With GGA-PBEsol, we obtain for a (1 0 0)-oriented surface of tetragonal Sc$_5$SnBi$_4$ (space group I4/m) (9.4 Å thick film) a surface energy σ of 0.9 J/m^2.
Calculations on a (0 1 0)-oriented surface of monoclinic In$_2$AlP$_3$ (space group Cm) (12.2 Å thick film) with r²SCAN yield a surface energy σ of 0.8 J/m^2.
With HSE, we obtain for a (0 1 0)-oriented surface of orthorhombic InGa$_2$Sb$_3$ (space group Cmc2$_1$) (11.4 Å thick film) a surface energy σ of 0.4 J/m^2.
Calculations on the (11-20) surface of V2CoNi2Si4 (space group P3m1) (3.8 Å film) with BLYP (remark: doubtful: it includes the strain energy of another functional's geometry) yield a surface energy σ of 1.3 J/m^2.
With GGA-PBEsol, we obtain for the (010) surface of Sc2Pd2Ge3 (space group Cmcm) (8.8 Å film) a surface energy σ of 1.0 J/m^2.
With mBEEF, we obtain for a (1 0 0)-oriented surface of tetragonal In$_2$GaAsSb$_2$ (space group I$\bar{4}$m2) (6.6 Å thick film) (remark: doubtful: it includes the strain energy of another functional's geometry) a surface energy σ of 0.5 J/m^2.
Calculations on a (1 0 0)-oriented surface of tetragonal Cd$_5$OS$_4$ (space group I$\bar{4}$m2) (6.1 Å thick film) with SevenNet-0 (machine-learned potential) (remark: doubtful: the cells may differ in a second way, such as a distortion that only some of them made, so their differences needn't come from the stated change) yield a surface energy σ of 0.4 J/m^2.
Calculations on a (11$\bar{2}$0)-oriented surface of rhombohedral BaPdAgZn (space group R3m) (9.0 Å thick film) with r²SCAN yield a surface energy σ of 0.7 J/m^2.
With GGA-PBEsol, we obtain for a (0 0 1)-oriented surface of β-RbSiH$_3$ (13.2 Å thick film) a surface energy σ of 0.2 J/m^2.
Calculations on a (11$\bar{2}$0)-oriented surface of trigonal CrV$_2$MoN$_4$ (space group P3m1) (6.8 Å thick film) with DFT-LDA (remark: doubtful: it includes the strain energy of another functional's geometry) yield a surface energy σ of 3.3 J/m^2.
Calculations on a (0 0 1)-oriented surface of tetragonal LaCoBC (space group P4/nmm) (7.7 Å thick film) with vdW-DF-cx (remark: doubtful: it includes the strain energy of another functional's geometry) yield a surface energy σ of 1.2 J/m^2.
Calculations on a (1 1 0)-oriented surface of tetragonal Zr$_8$Sn (space group I4/mmm) (13.6 Å thick film) with r²SCAN yield a surface energy σ of 1.8 J/m^2.